DFT results

Formula; System; Method; Remark; Result
a-InZnO (In:Zn = 2:1); "O atom (of a hydroxyl; neighbours In at 2.07 Å (which has 5 O), In at 2.15 Å (6 O); H at 0.989 Å; 0.99 Å from the defect) at interstitial H (charge +1; as a hydroxyl; nearest metals Zn at 2.4 Å, In at 2.6 Å, In at 2.7 Å, In at 2.7 Å and Zn at 3.0 Å), 1 eV broadening, energy scale calibrated to ZnO's measured peak"; r2SCAN with half a core hole; "such values missed their lab check; a learned potential made the glass; includes a lasting rearrangement of the glass"; "rising-edge energy at 0.25 Mb in the O K-edge absorption spectrum 533.63 eV; O K-edge XAS centroid (528–548 eV) 539.87 eV; O K-edge XANES peak energy (peak 1 of 2) 535.4 eV; O K-edge NEXAFS peak energy (2nd peak out of 2) 539.6 eV"
amorphous In-Ga-Zn oxide (In:Ga:Zn = 5:1:6); O atom (neighbours In at 2.09 Å (which has 5 O), Zn at 2.15 Å (4 O), Zn at 2.16 Å (5 O), In at 2.26 Å (6 O)), defect-free, quenched sample 5, 1 eV broadening, energy scale calibrated to ZnO's measured peak; LAK with a full core hole on r2SCAN geometries; "such values missed their lab check; a learned potential made the glass"; "rising-edge energy at 0.25 Mb in the O K-edge absorption spectrum 530.79 eV; O K-edge XAS centroid (528–548 eV) 538.09 eV; O K-edge XANES peak energy (peak 1 of 4) 533.4 eV; O K-edge NEXAFS peak energy (2nd peak out of 4) 538.0 eV; O K-edge XAS peak energy E_peak (3rd of 4) 540.0 eV; O K-edge XAS peak position (4th of 4 peaks) 544.0 eV"
a-InGaZnO4 (cooling rate 3 K/ps); O atom (of those within 4 Å) whose 1s level changes most at an O vacancy (charge 0); r2SCAN with a full core hole; "such values missed their lab check; a learned potential made the glass; some sites may ionize in a larger cell; some sites include a lasting rearrangement of the glass"; "mean of 31 site-resolved O K-edge NEXAFS onsets (threshold of 0.25 Mb, spectra broadened by 1 eV and calibrated to the experimental peak of ZnO) 531.87 eV; onset energy E_onset of the O K absorption edge at 0.25 Mb (smallest of 31 site values, 1 eV broadening, calibrated against the measured ZnO peak) 531.04 eV; onset energy E_onset of the O K absorption edge at 0.25 Mb (largest of 31 site values, 1 eV broadening, calibrated against the measured ZnO peak) 533.02 eV; O K-edge NEXAFS onset scatter (1σ, N = 31 sites) 0.50 eV; mean O K-edge leading-edge position at 0.25 Mb for the 5 sites with 1 In and 2 Ga in the first coordination shell (1 eV broadening, calibrated to the experimental ZnO peak position) 532.07 eV"
amorphous oxide with a metal composition of In:Ga:Zn = 1:3:6; mean spectrum of 64 random O atoms, defect-free, 1 eV broadening, energy scale calibrated to ZnO's measured peak; r2SCAN with a full core hole; "such values missed their lab check; a learned potential made the glass"; "rising-edge energy at 0.25 Mb in the O K-edge absorption spectrum 532.19 eV; O K-edge XAS centroid (528–548 eV) 538.59 eV; photon energy hν of the single maximum in the O K-edge photoabsorption cross-section 534.8 eV"
a-InZnO (In:Zn = 1:3); "O atom (neighbours Zn at 2.06 Å (which has 3 O), In at 2.12 Å (5 O), In at 2.17 Å (5 O), In at 2.33 Å (6 O); 2.72 Å from the defect) at an O vacancy (charge 0; the missing O was bonded to 1 In and 3 Zn; nearest metals Zn at 1.6 Å, Zn at 1.8 Å, Zn at 1.8 Å, In at 2.6 Å and Zn at 3.1 Å), 1 eV broadening, energy scale calibrated to ZnO's measured peak"; r2SCAN with half a core hole; "such values missed their lab check; a learned potential made the glass"; "rising-edge energy at 0.25 Mb in the O K-edge absorption spectrum 530.99 eV; O K-edge XAS centroid (528–548 eV) 538.23 eV; O K-edge XANES peak energy (peak 1 of 2) 532.9 eV; O K-edge NEXAFS peak energy (2nd peak out of 2) 540.4 eV"
a-GaZnO (Ga:Zn = 2:1); O atom (neighbours Ga at 1.80 Å (which has 4 O), Zn at 1.90 Å (4 O), Zn at 1.97 Å (5 O)), defect-free, quenched sample 7, 1 eV broadening, energy scale calibrated to ZnO's measured peak; r2SCAN with a full core hole; "such values missed their lab check; a learned potential made the glass"; "rising-edge energy at 0.25 Mb in the O K-edge absorption spectrum 531.99 eV; O K-edge XAS centroid (528–548 eV) 539.14 eV; O K-edge XANES peak energy (peak 1 of 3) 534.2 eV; O K-edge NEXAFS peak energy (2nd peak out of 3) 537.1 eV; O K-edge XAS peak energy E_peak (3rd of 3) 545.6 eV"
amorphous oxide with a metal composition of In:Ga:Zn = 2:1:3; O atom (neighbours Zn at 1.94 Å (which has 4 O), Ga at 1.99 Å (5 O), Zn at 2.16 Å (5 O), In at 2.27 Å (6 O)), defect-free, quenched sample 6, 1 eV broadening, energy scale calibrated to ZnO's measured peak; r2SCAN with half a core hole; "such values missed their lab check; a learned potential made the glass"; "rising-edge energy at 0.25 Mb in the O K-edge absorption spectrum 531.91 eV; O K-edge XAS centroid (528–548 eV) 538.69 eV; O K-edge XANES peak energy (peak 1 of 2) 534.0 eV; O K-edge NEXAFS peak energy (2nd peak out of 2) 538.6 eV"
amorphous In-Ga-Zn oxide (In:Ga:Zn = 2:1:2); O atom (neighbours Ga at 1.85 Å (which has 5 O), Zn at 1.97 Å (4 O), In at 2.20 Å (6 O), In at 2.58 Å (6 O)), defect-free, quenched sample 6, 1 eV broadening, energy scale calibrated to ZnO's measured peak; LAK with a full core hole on r2SCAN geometries; "such values missed their lab check; a learned potential made the glass"; "rising-edge energy at 0.25 Mb in the O K-edge absorption spectrum 532.05 eV; O K-edge XAS centroid (528–548 eV) 538.60 eV; O K-edge XANES peak energy (peak 1 of 3) 534.1 eV; O K-edge NEXAFS peak energy (2nd peak out of 3) 537.8 eV; O K-edge XAS peak energy E_peak (3rd of 3) 542.6 eV"